DFT results

Task: estimate the r2SCAN + T-matrix and Boltzmann transport result for Li in an interstitial position (Li_i) in wurtzite ZnO (charge state +1, free-carrier scattering neglected, defect concentration 1 × 10²⁰ cm⁻³, directionally averaged) (remark: this method missed its lab check on dopants that give free carriers; the defect's scattering is probably a little low).
Answer: κL reduction at room temperature 24 % and additional thermal resistivity at room temperature 6.4 m K/kW